Computed values

tetragonal Zr₂PdPt₉ in P4/mmm, tetragonal | DFT (r2SCAN) | DOS at EF with SOC 0.74 per eV per atom
cubic CaPd₄Bi in F4̄3m, cubic | DFT (r2SCAN) | DOS at EF with SOC 0.71 per eV per atom
rhombohedral Au₂SiBi in R3̄m, rhombohedral | DFT (r2SCAN) | DOS at EF with SOC 0.41 per eV per atom
hexagonal Ti₃PdPtIn₃ in P6̄, hexagonal | DFT (r2SCAN) | DOS at EF with SOC 0.39 per eV per atom